Computed values

* Ta3V3Se4 (space group Amm2, #38): r2SCAN+rVV10 volumetric mass density 9.385 g/cm^3, mean NN distance 2.602 Å, a-axis lattice constant 4.622 Å, unit cell dimension b 4.622 Å, unit-cell parameter c 16.76 Å, mean interatomic distance between tantalum and its 10 nearest neighbouring atoms 2.788 Å
* ordered InP0.5As0.5 (space group R-3m, #166): r2SCAN volumetric mass density 5.076 g/cm^3, mean NN distance 2.478 Å, a-axis lattice constant 4.237 Å, unit-cell parameter c 42.36 Å, average of the 4 shortest interatomic distances from the In site 2.674 Å
* Hg4SnPb3S4 (space group P3m1, #156): PBEsol volumetric mass density 8.834 g/cm^3, mean NN distance 2.780 Å, a-axis lattice constant 8.296 Å, unit-cell parameter c 5.270 Å, mean interatomic distance between tin and its 6 nearest neighbouring atoms 2.870 Å, mean interatomic distance between lead and its 6 nearest neighbouring atoms 3.006 Å
* RbAgGaF5 (space group Pmmm): r2SCAN volumetric mass density 4.501 g/cm^3, mean NN distance 2.116 Å, a-axis lattice constant 3.828 Å, unit cell dimension b 5.531 Å, unit-cell parameter c 6.238 Å, average of the 10 shortest interatomic distances from the Ag site 2.735 Å
* Fe2Cu3 (space group I4/mmm, #139): r2SCAN volumetric mass density 8.559 g/cm^3, mean NN distance 2.521 Å, a-axis lattice constant 2.521 Å, unit-cell parameter c 18.46 Å, average of the 12 shortest interatomic distances from the Cu site 2.548 Å
* Pb2HgSn3Se6 (space group C2/m, #12): r2SCAN volumetric mass density 7.094 g/cm^3, unit cell dimension b 4.334 Å, unit-cell parameter c 8.743 Å, angle β between the conventional lattice vectors a and c 105.8 deg, average of the 6 shortest interatomic distances from the Hg site 2.983 Å
* BeHg3Te4 (space group P-43m, #215): r2SCAN volumetric mass density 7.321 g/cm^3, mean NN distance 2.620 Å, a-axis lattice constant 6.335 Å, average of the 4 shortest interatomic distances from the Be site 2.490 Å
* ordered Ba0.5Ca0.5S (space group R-3m, #166): r2SCAN volumetric mass density 3.594 g/cm^3, mean NN distance 2.982 Å, a-axis lattice constant 4.277 Å, unit-cell parameter c 21.13 Å, average of the 6 shortest interatomic distances from the S site 3.037 Å
* Ba2LuZrO6 (space group C2/m, #12): PBEsol volumetric mass density 7.031 g/cm^3, mean NN distance 2.217 Å, a-axis lattice constant 10.33 Å, unit cell dimension b 5.956 Å, unit-cell parameter c 6.001 Å, angle β between the conventional lattice vectors a and c 125.5 deg
* La4CuIn (space group P4/mmm): PBEsol volumetric mass density 7.098 g/cm^3, mean NN distance 3.229 Å, average of the 8 shortest interatomic distances from the In site 3.329 Å
* ordered BaS0.25Se0.75 (space group P4/mmm, #123): HSE06 volumetric mass density 4.767 g/cm^3, mean NN distance 3.258 Å, a-axis lattice constant 4.655 Å, unit-cell parameter c 13.16 Å, average of the 6 shortest interatomic distances from the Ba site 3.291 Å
* In3Li (space group Pm-3m, #221): r2SCAN volumetric mass density 6.356 g/cm^3, mean NN distance 3.190 Å, a-axis lattice constant 4.511 Å, average of the 12 shortest interatomic distances from the Li site 3.190 Å